| Crystal | Symmetry | Theory | Remark | Result |
|---|---|---|---|---|
| BaCaOsO$_6$ | P312 | r2SCAN shifted to the HSE06 gap | - | zero-frequency electronic refractive index 2.27; high-frequency dielectric constant ε$_∞$ 5.15; n at 589 nm 2.51; long-wavelength birefringence 0.026; birefringence value (Δn) at λ = 589 nm 0.031; lowest photon energy with direct absorption coefficient α$_{dir}$ ≥ 1 μm⁻¹ 2.70 eV |
| RbNiPdF$_6$ | C2 | r2SCAN+U | - | hole effective mass along the a axis 7.2 m_0 |
| Ag$_5$VO$_4$F$_2$ | Amm2 | r²SCAN | - | pressure coefficient of the band gap dE_g/dP 16.3 meV/GPa; computed slope of E$_g$ versus the natural logarithm of volume -1.06 eV; computed volume deformation potential of the minimum direct band gap -0.36 eV; bulk modulus −V(∂P/∂V) 64.8 GPa |
| rock-salt PbSe | Fm-3m | r2SCAN+rVV10 | - | occupation n_6s per Pb atom 1.9; band center ε_6s − E$_{VBM}$ of occupied Pb states -7.59 eV; occupation n_6p per Pb atom 1.6; occupation n_4p per Se atom 4.6; band center ε_4p − E$_{VBM}$ of occupied Se states -2.50 eV |
| RbVSbI$_6$ | P312 | r2SCAN+U+rVV10 | - | NN V–I separation 2.87 Å; NN Sb–I separation 3.03 Å; NN Rb–I separation 3.57 Å |
| Ca$_5$Ag$_2$Au | I4/mcm | r²SCAN | - | N(E$_F$) 0.64 per eV per atom |
| Mg7In6 | R-3m | r²SCAN | - | In-5s N(E$_F$) per eV per In atom 0.12; In-5p N(E$_F$) per eV per In atom 0.49 |
| Rb$_4$Sr$_2$TiAs$_4$ | Cc | r2SCAN+rVV10 | - | computed smallest valence-to-conduction band separation at the same k-point 1.25 eV |
| SrPtGa4 | Cmcm | r²SCAN | - | occupation n_5d per Pt atom 9.0; normalized first moment of the occupied Pt 5d projected density of states about E$_F$ -3.96 eV; occupation n_4s per Ga atom 1.2; normalized first moment of the occupied Ga 4s projected density of states about E$_F$ -6.04 eV; occupation n_4p per Ga atom 2.1; normalized first moment of the occupied Ga 4p projected density of states about E$_F$ -3.15 eV |
| PdPt$_{12}$Sn$_3$ | P4/mmm | r²SCAN | - | NN Pt–Sn separation 2.78 Å; NN Pd–Pt separation 2.80 Å; Pt–Pt nearest-neighbor distance 2.80 Å |
| ordered Rb$_{0.5}$K$_{0.5}$F$_3$ | C2/m | r²SCAN | - | m$_e$* 0.33 m_0 |
| BaCoGa$_6$ | P4/mmm | r²SCAN | metallic, and in good metals electrons carry most of the heat | ratio of bulk to shear moduli (K/G) 1.85; longitudinal sound velocity v$_L$ 4.19 km s⁻¹; sound velocity v$_T$ (shear mode) 2.35 km s⁻¹; Debye velocity 2.62 km s⁻¹; θ$_D$ 290 K; minimum phonon thermal conductivity 0.69 W/m-K |